We ran r2SCAN with HSE06 band edges on TiSi on ZnSe(110) (remark: this method failed a lab check: a barrier's change between two contacts on one III–V crystal; this method failed a lab check: a barrier's change between two nitrides or other such compounds on Si or Ge) and found that its φ_Bn is 0.68 eV and its φ_Bp is 1.61 eV.
We ran r2SCAN with hybrid band edges on a-Ca₀.₈Nb₀.₂O₁.₁₁N₀.₁₂/4H-SiC (remark: a learned potential made the glass; this method failed a lab check: barrier for electrons) and found that its ΔE_c (Ca₀.₈Nb₀.₂O₁.₁₁N₀.₁₂ relative to 4H-SiC) is -0.614 eV.
When cobalt aluminide/aluminum phosphide (001) is calculated with r2SCAN with HSE06 band edges (remark: this method failed a lab check: a barrier's change between two contacts on one III–V crystal; this method failed a lab check: a barrier's change between two nitrides or other such compounds on Si or Ge), the φ_Bn is 0.73 eV and the φ_Bp is 1.53 eV.
When hafnium nitride/gallium nitride (10-10) is calculated with r2SCAN with HSE06 band edges (remark: this method failed its lab check), the φ_Bn is 0.13 eV and the φ_Bp is 3.02 eV.
We ran r2SCAN with HSE06 band edges on Mo3Si on diamond(001) (remark: this method failed its lab check) and found that its φ_Bn is 4.42 eV and its φ_Bp is 0.88 eV.
When tungsten/diamond(110) is calculated with r2SCAN with HSE06 band edges (remark: this method failed its lab check), the φ_Bn is 4.26 eV and the φ_Bp is 1.04 eV.
We ran r2SCAN with HSE06 band edges on platinum digermanide/H-terminated diamond(001) (remark: this method failed its lab check) and found that its φ_Bn is 4.95 eV and its φ_Bp is 0.35 eV.
We ran r2SCAN with HSE06 band edges on VIr on InP(110) (remark: this method failed its lab check) and found that its φ_Bn is 0.41 eV and its φ_Bp is 0.92 eV.
We ran r2SCAN with HSE06 band edges on Sc₃In/silicon(111) (remark: this method failed its lab check) and found that its φ_Bn is 0.25 eV and its φ_Bp is 0.87 eV.
We ran r2SCAN+rVV10 with HSE06 band edges on aluminum arsenide (100) with a NbGa₃(001) overlayer (remark: this method failed a lab check: a barrier's change between two metals on one substrate) and found that its φ_Bn is 1.19 eV and its φ_Bp is 0.79 eV.
We ran r2SCAN with HSE06 band edges on YIr₂/zinc oxide (10-10) (remark: this method failed its lab check) and found that its φ_Bn is -0.40 eV and its φ_Bp is 2.90 eV.
We ran r2SCAN+rVV10 with HSE06 band edges on Au(111) on YVO4(100) (zircon structure) and found that its φ_Bn is 0.75 eV.
When Ca₃SnO(110) with a Nb₃B₂(100) overlayer is calculated with r2SCAN+rVV10 with HSE06 band edges (remark: this method failed a lab check: a barrier's change between two metals on one substrate), the φ_Bn is 0.46 eV and the φ_Bp is -0.22 eV.
We ran r2SCAN with HSE06 band edges on AuIn2 on AlGaN2(0001) (remark: this method failed its lab check) and found that its φ_Bn is 1.18 eV and its φ_Bp is 3.01 eV.
When Ba₃As₁₄(001) with a tantalum tetratelluride (100) overlayer is calculated with r2SCAN+rVV10 with HSE06 band edges (remark: this method failed a lab check: a barrier's change between two metals on one substrate), the φ_Bn is 0.18 eV and the φ_Bp is 1.58 eV.
We ran r2SCAN+rVV10 with HSE06 band edges on ε-GaSe(0001) with a PtCoO₂(0001) overlayer (remark: this method failed a lab check: a barrier's change between two metals on one substrate) and found that its φ_Bn is 0.84 eV and its φ_Bp is 0.94 eV.